α-cristobalite SiO2(101) surface with 4.9 single silanol groups per nm², band of the O-C stretch of CH3 bonded to O (the 2nd highest in wavenumber of 3 such; one mode per cell) at the reacting site before the step O-Hf(OMe)3* → O-HfH(OMe)2* + H2C=O (earlier: Hf(OMe)4 monomer binds at O-H and loses OMe as MeOH), 1.6 nm² cell
functional: GGA-PBEsol
remark: not checked against measurements; rough, from few k-points
infrared intensity (per cell, summed over both in-plane directions): 210 km/mol